a Si dangling bond (backed by three O) near the interface of SiO2 on Si(001) (3.1 Å into the amorphous SiO2 from interface 1, total charge 0, reaction: Si• + HCl → Si-Cl + H) was studied in r2SCAN (remark: one path at one site in one model; not checked against measurements), where its energy change from the isolated neutral dangling bond and gaseous HCl to the initial state equals -0.26 eV, its transition-state energy relative to the isolated neutral dangling bond and gas-phase HCl equals 0.19 eV, its EFS relative to neutral DB + HCl(g) equals -0.55 eV and its ΔE of reaction, isolated reactants to isolated products equals -0.50 eV.